CuNiO2 in P6_3/mmc by r²SCAN → spin wave stiffness 816 meV Å², exchange stiffness 7.8 pJ/m
Fe3CoRh2 in Cmmm by r²SCAN with spin–orbit coupling → magnetic anisotropy constant 0.0058 MJ/m³, magnetic anisotropy energy 0.0007 meV per magnetic atom
Zr2CrIn in P4/mmm by r²SCAN with spin–orbit coupling → orbital moments (spins along c, Zr) -0.011 μB, orbital moments (spins along c, Cr) -0.016 μB, orbital moments (spins along a, Zr) -0.014 μB, orbital moments (spins along a, Cr) -0.013 μB
WCrRhIr in Pmmm by r²SCAN → field gradient's asymmetry (W) 0.58, field gradient's asymmetry (Cr) 0.31
MoIrGa in I4mm, Ir-193 Mossbauer data by r²SCAN → quadrupole splitting (Ir) 0.81 mm/s, field gradient Vzz (Ir) 5.25 ×10²¹ V/m², field gradient's asymmetry (Ir) 0.00
CoNi3Rh2 in C2/m by r²SCAN with spin–orbit coupling → orbital moments (spins along [−0.01 0 1], Co) 0.085 μB, orbital moments (spins along [−0.01 0 1], Rh) 0.046 μB, orbital moments (spins along [1 0 0.37], Co) 0.107 μB, orbital moments (spins along [1 0 0.37], Rh) 0.052 μB
paralstonite BaCa(CO3)2, Ba-on-Ca antisite defect (Ba_Ca), at the allowed chemical potentials that minimize its formation energy by r²SCAN with HSE06 band edges (remark: further charges may be stable) → formation energy with Fermi level at valence band top (charge 0) 0.43 eV
CoNiZn4 in Cmmm by r²SCAN with spin–orbit coupling → orbital moments (spins along [1 −0.12 0], Co) 0.058 μB, orbital moments (spins along c, Co) 0.049 μB
film of Bi4Si3O12 (100) [I-43d] on SiO2 (001) [P4_12_12] by r²SCAN+rVV10 → work of separation 1.84 J/m², interface dipole -1.89 eV
Mn(C3H6O)2(SCN)2 in P-1 by r²SCAN with spin–orbit coupling → magnetic anisotropy constant 0.0043 MJ/m³, magnetic anisotropy energy 0.0082 meV per magnetic atom
Hf2Pt9Au in P4/mmm, Au-197 Mossbauer data by r²SCAN → quadrupole splitting (Au) 0.42 mm/s
LaCo5 in Cmmm by r²SCAN → states at Fermi level 0.70 per eV per atom, unenhanced Sommerfeld coefficient 9.90 mJ/(mol K²)